Calculated properties

PBEsol run on BaSrO2 (space group R-3m, No. 166) (remark: without LO-TO splitting) finished: highest zone-center phonon frequency = 410 cm⁻¹
MACE-MPA-0 (machine-learned potential) run on HfCoB (space group P-62m, No. 189) finished: lowest optical phonon at the zone centre (negative if imaginary) = 109.4 cm⁻¹
PBEsol run on TiAl2 (space group Fm-3m, No. 225) (remark: without LO-TO splitting) finished: highest zone-center phonon frequency = 326 cm⁻¹
WC run on InBAlN3 (space group P2_1, No. 4), [010] axis strained uniaxially by -2.4% finished: calculated smallest direct gap = 2.655 eV
PET-MAD-S 1.6+D3(BJ) (machine-learned potential) run on Sn3Si3N8 (space group P-6, No. 174) finished: elastic constant C44 = 58.89 GPa, Poisson's ratio (Hill average) = 0.284, Vickers hardness (empirical estimate) = 10.17 GPa, longitudinal speed of sound in a polycrystal = 6.652 km/s, transverse speed of sound in a polycrystal = 3.655 km/s, elastic Debye temperature = 515.9 K
PBE0@PBE run on arsenic pentafluoride (AsF5) (space group I4/m, No. 87), ε_biax = -0.8% in the (001) plane finished: calculated band gap = 6.85 eV
r2SCAN run on tetragonal zirconia, P = 1.5 GPa finished: lowest optical phonon at the zone centre (negative if imaginary) = 112.2 cm⁻¹, mean electronic relative permittivity = 5.085, long-wavelength refractive index (mean over directions) = 2.255, birefringence (extraordinary less ordinary index) = -0.125 [experiment: ZrO2 (baddeleyite, P21/c) at ambient pressure: size of the birefringence 0.07 (greatest minus least index); ZrO2 (tetragonal, P42/nmc): refractive index 2.05 (film, visible region, approximate); ZrO2 (tetragonal, P42/nmc) at ambient pressure: electronic permittivity 4.9 (average over directions)]
LDA run on In2GaAlSb4 (space group P3m1, No. 156) (remark: doubtful: it includes the strain energy of another functional's geometry) finished: formation energy = -0.09 eV per atom
PBE+U run on K4MnAuO5 (space group Cmcm, No. 63) finished: lattice constant a = 10.44 Å, lattice constant b = 6.857 Å, lattice constant c = 10.58 Å
PBEsol run on YSc2In2N5 (space group Cm, No. 8), ε_biax = +1% in the (001) plane finished: hole mass (harmonic mean over directions) = 0.709 m_e, energy relative to the unstrained cell = 2.555 meV/atom, mean in-plane stress, positive in tension = 3.412 GPa
PBE+D3(BJ) run on stannite-type CuZn2GaS4, [001] axis strained uniaxially by -1% finished: calculated band gap = 1.35 eV
PBE run on monoclinic indium germanate, P = 2.5 GPa finished: longest distance from In to its first shell of neighbours = 2.240 Å, change in volume = -1.875 %